First-principles data

Task: estimate the r2SCAN result for the (111) facet of Hf3Si (hafnium silicide) (No. 221) (thickness t = 4.9 Å).
Answer: density of states within about 0.2 eV of the Fermi level 1.418 states/eV per atom

Q: What does SCAN+rVV10 give for a slab cut parallel to the (001) plane of strontium monogermanide (SrGe) (film thickness ~10 Å) (remark: doubtful)?
A: The density of states within about 0.2 eV of the Fermi level is 0.333 states/eV per atom.

Task: estimate the r2SCAN+SOC result for the (11-20) facet of TiVMo2N4 (titanium vanadium molybdenum nitride) (No. 187) (thickness t = 7.0 Å).
Answer: density of states within about 0.2 eV of the Fermi level 0.530 states/eV per atom

Task: estimate the r2SCAN result for the Zr3C2O (010) surface (No. 12) (thickness t = 4.9 Å).
Answer: density of states within about 0.2 eV of the Fermi level 0.284 states/eV per atom

Task: estimate the r2SCAN result for the Ir-Co-Ag-Al compound IrCo2AgAl4 (No. 166).
Answer: density of states within about 0.2 eV of the Fermi level 0.658 states/eV per atom

Q: What does PBEsol give for HfZr2Ga2 (P4/mbm)?
A: The density of states within about 0.2 eV of the Fermi level is 1.084 states/eV per atom.

Task: estimate the GAM result for BaPtSi3 (barium platinum silicide) (No. 107).
Answer: density of states within about 0.2 eV of the Fermi level 0.349 states/eV per atom

Task: estimate the EV93 result for the (110) surface of MoPtPdNi (P4mm) (7.7 Å film).
Answer: density of states within about 0.2 eV of the Fermi level 1.199 states/eV per atom

Task: estimate the PBEsol result for the (10-10) facet of La-Pd-Ga compound LaPd2Ga (No. 194) (thickness t = 7.6 Å) (remark: doubtful).
Answer: density of states within about 0.2 eV of the Fermi level 0.633 states/eV per atom

Task: estimate the HISS result for a (001) film of Mg5In2Sn2 (about 12 Å thick (on the ordered crystal's own axes)) (remark: doubtful).
Answer: density of states within about 0.2 eV of the Fermi level 0.310 states/eV per atom

Q: What does SG4 give for the La-Rh-Ga compound La2Rh2Ga (No. 64)?
A: The density of states within about 0.2 eV of the Fermi level is 0.838 states/eV per atom.

Task: estimate the rVV10 result for NpSe3 (P21/m).
Answer: density of states within about 0.2 eV of the Fermi level 0.696 states/eV per atom, spin polarisation near the Fermi level 99.99 % and largest spin moment on one atom 3.124 μB